{"formula": "PtAg3(11-20)", "sg": "R-3m", "case": "8.4 Å thick layer", "xc": "HSE06", "remark": "doubtful", "density of states within about 0.2 eV of the Fermi level [states/eV per atom]": 0.290}
{"formula": "SrPtZn(100)", "sg": "P4/nmm", "case": "6.5 Å thick layer", "xc": "rev-vdW-DF2", "density of states within about 0.2 eV of the Fermi level [states/eV per atom]": 0.286}
{"formula": "LaZnSi", "sg": "I41md", "xc": "r2SCAN+SOC", "density of states within about 0.2 eV of the Fermi level [states/eV per atom]": 0.656}
{"formula": "Pt3Sn4", "sg": "C2/m", "xc": "mBEEF", "density of states within about 0.2 eV of the Fermi level [states/eV per atom]": 0.306}
{"formula": "WTaAs3(100)", "sg": "C2/m", "case": "5.5 Å thick layer", "xc": "HSE12s", "density of states within about 0.2 eV of the Fermi level [states/eV per atom]": 0.573}
{"formula": "BaAuO2", "sg": "R-3m", "case": "(10-10) surface, 10.9 Å film", "xc": "SG4", "density of states within about 0.2 eV of the Fermi level [states/eV per atom]": 1.550}
{"formula": "Ti3Ga(111)", "sg": "Pm-3m", "case": "13.7 Å thick layer", "xc": "HSE06", "density of states within about 0.2 eV of the Fermi level [states/eV per atom]": 0.841}
{"formula": "CaScB4(11-20)", "sg": "P6/mmm", "case": "6.3 Å thick layer", "xc": "PBEsol", "density of states within about 0.2 eV of the Fermi level [states/eV per atom]": 0.286}
{"formula": "Ti5Ni6Al(001)", "sg": "Immm", "case": "6.0 Å thick layer", "xc": "PBEsol", "density of states within about 0.2 eV of the Fermi level [states/eV per atom]": 0.956}
{"formula": "ZrNiAuAl(10-10)", "sg": "P-3m1", "case": "7.4 Å thick layer", "xc": "r²SCAN", "density of states within about 0.2 eV of the Fermi level [states/eV per atom]": 0.675}
{"formula": "Ta5Ru", "case": "(010) film, thickness ≈ 14 Å, indexed as {110} in the underlying cubic cell, Hf substituted for the outermost Ta", "xc": "LDA", "density of states within about 0.2 eV of the Fermi level [states/eV per atom]": 1.173}
{"formula": "BaCuSi(11-20)", "sg": "P-6m2", "case": "12.3 Å thick layer", "xc": "r2SCAN+SOC", "density of states within about 0.2 eV of the Fermi level [states/eV per atom]": 0.830}